First-principles data

Formula & Case & Theory & Remark & Core-level Ru 3d5/2 binding-energy shift (relative to the substrate's own line) [eV] \\
\hline
bare RuAl(110) & surface Ru atom (bonded to H, 6 Al and 4 Ru, and to Si of the adsorbate; 0.1 Å above the adsorbate-free surface's top heavy atom; one of 2 alike) beside reacted SiH3(NiPr2) (split into C6H15NSi (on Al and Ru) and 2 × H (on Ru)), coverage 1.00 per nm² & PBEsol ΔSCF on r2SCAN+rVV10 geometries & its lab check passed, but had no case like this; other products may be lower & 0.24 \\